Q: What does AMSET without the carriers' screening of phonons (r2SCAN's bands fitted to HSE06's, with spin-orbit coupling) give for Au4Se4Si (I-42m, #121) (temperature: 900, bands: hse06, carriers: holes, doping: 19)?
A: The p-type carrier mobility at 900 K computed with AMSET is 14 cm2/V·s, the hole mobility μh at 900 K along the second-highest-mobility axis (AMSET) is 17 cm2/V·s, the relative contribution of polar optical phonons to hole scattering in the pure crystal at 900 K is 79 %, the polar optical phonon scattering rate of holes in the pure crystal at 900 K is 84.6 per ps, the hole mobility at p = 10¹⁹ cm⁻³ and 900 K (AMSET) is 11 cm2/V·s and the electrical conductivity σ computed with AMSET for 10¹⁹ cm⁻³ hole doping at 900 K is 18 S/cm.

Task: estimate the r2SCAN+rVV10 result for Be3MgSe4 (I-42m, #121).
Answer: calculated electronic band gap 3.1 eV

Task: estimate the DFT-r2SCAN result for BaMg3O12TlV3 (Imma, #74).
Answer: G 48 GPa and E-modulus 123 GPa

Task: estimate the DFT-r2SCAN result for HfSc2Se4 (Cmmm, #65).
Answer: ΔEf -1.8 eV atom⁻¹

Q: What does DFT-r2SCAN give for C2MoTi (I4_1/amd, #141)?
A: The mean atomic volume is 10 Å³/atom.

Q: What does r2SCAN, from the Fermi surface give for Al4LiPt2 (P4/mmm, #123)?
A: The average plasma frequency is 7.24 eV.

Task: estimate the linear response in r2SCAN result for MoZr5 (C2/m, #12) (spin-orbit: if heavy).
Answer: electron-phonon mass enhancement parameter λ 0.98

Task: estimate the DFT-r2SCAN result for CaPt2Si2 (I4/mmm, #139).
Answer: G 28.2 GPa and E-modulus 78.6 GPa

Q: What does r2SCAN+rVV10, harmonic give for CsI5Sn2 (C2/m, #12)?
A: The r2SCAN frequency of the lowest optical mode at Γ (negative values denote imaginary frequencies) is 21 cm-1, the maximum Γ-point phonon frequency ω_max (r²SCAN, no non-analytic term correction) is 111 cm-1, the softest cell-doubling zone-boundary phonon in r2SCAN (imaginary frequencies given as negative) is -10 cm-1, the max. imag. phonon freq. (r2SCAN, listed as negative, 0 if none) is -10 cm-1 and the highest frequency in the r²SCAN phonon dispersion is 152 cm-1.

Q: What does r2SCAN+rVV10 give for BiNa2Sn (P4/mmm, #123)?
A: The net magnetization is 0.0 μB per atom.

Q: What does r2SCAN+U give for LiAlTi2V2O8 (C2221)?
A: The ΔEf is -2.9 eV atom⁻¹.

Task: estimate the DFT-r2SCAN result for AlS3Y (100) (Pnma, #62).
Answer: γ_surf 0.7 J/m^2